Q: What does transition-state theory on optB88-vdW//r²SCAN+rVV10 give for WCl5 adsorbed on a full inhibitor layer of aniline (bound by aniline → C6H6N* + ½ H2; 4.5 per nm²), less one molecule per cell, on pristine TiN(100) (1.78 nm² supercell) (remark: not checked against measurements; the adsorbed precursor is ionized, so this holds only at about one per cell; with estimated vibrations)?
A: The Arrhenius E_des for intact molecular desorption at 400 °C is 0.97 eV, the log10 of the rate constant for non-dissociative desorption in s⁻¹ at 250 °C is 7.6, the log10 of the rate constant for non-dissociative desorption in s⁻¹ at 400 °C is 9.7 and the log10 of the rate constant for non-dissociative desorption in s⁻¹ at 550 °C is 11.0.

Q: What does transition-state theory on r²SCAN+rVV10 give for SiH2I2 adsorbed on non-crystalline Si₃N₄ with 4.3 surface NH₂ and 4.3 surface NH per square nanometer (1.16 nm² supercell) (remark: not checked against measurements; one patch of a glass that a learned potential made; the adsorbed molecule has a nearly broken bond; the slab has a lower form)?
A: The Arrhenius E_des for intact molecular desorption at 250 °C is 0.90 eV, the base-10 logarithm of the Arrhenius A factor for non-dissociative desorption in s⁻¹ at 250 °C is 17.7, the log10 of the rate constant for non-dissociative desorption in s⁻¹ at 150 °C is 7.0, the log10 of the rate constant for non-dissociative desorption in s⁻¹ at 250 °C is 9.0, the log10 of the rate constant for non-dissociative desorption in s⁻¹ at 350 °C is 10.4 and the log10 of the rate constant for non-dissociative desorption in s⁻¹ at 450 °C is 11.4.

Q: What does transition-state theory on r²SCAN+rVV10 give for RuO4 adsorbed on a full inhibitor layer of ethanethiol (bound by EtSH → C2H5S* + ½ H2; 6.3 per nm²) on bare Ru(0001) (1.57 nm² cell) (remark: not checked against measurements; each molecule is taken to wait as the bound ion; it binds more strongly between the inhibitors; the adsorbed precursor is ionized, so this holds only at about one per cell; with estimated vibrations)?
A: The Arrhenius E_des for intact molecular desorption at 250 °C is 1.35 eV, the base-10 logarithm of the Arrhenius A factor for non-dissociative desorption in s⁻¹ at 250 °C is 15.4, the log10 of the rate constant for non-dissociative desorption in s⁻¹ at 150 °C is -0.7, the log10 of the rate constant for non-dissociative desorption in s⁻¹ at 250 °C is 2.4 and the log10 of the rate constant for non-dissociative desorption in s⁻¹ at 350 °C is 4.5.

Q: What does transition-state theory on HSE06-D3(BJ)//r²SCAN+rVV10 give for MoO2Cl2 adsorbed on a full inhibitor layer of methanethiol (bound by MeSH + OH* → CH3S* + H2O; 4.5 per nm²) on OH-terminated amorphous Al₂O₃ (7.2 OH nm⁻²) (1.11 nm² supercell) (remark: not checked against measurements; one patch of a glass that a learned potential made; the slab has a lower form; with estimated vibrations)?
A: The Arrhenius E_des for intact molecular desorption at 400 °C is 1.25 eV, the log10 of the rate constant for non-dissociative desorption in s⁻¹ at 250 °C is 5.2, the log10 of the rate constant for non-dissociative desorption in s⁻¹ at 400 °C is 7.9 and the log10 of the rate constant for non-dissociative desorption in s⁻¹ at 550 °C is 9.6.